First-principles data

clean Co(0001), surface Co atom (bonded to 9 Co, and to Al of the adsorbate; level with the adsorbate-free surface's top heavy atom) beside intact adsorbed AlMe2Cl, coverage 1.19 × 10¹⁴ cm⁻² | RPBE ΔSCF on r²SCAN+rVV10 geometries (remark: its lab check passed, but had no case like this; partly dissociated, with a bond stretched by over 18%; at best metastable, as a reacted form is lower; about the mean of a spin-split line) | Co 2p3/2 core-level shift with respect to the substrate line: -0.11 eV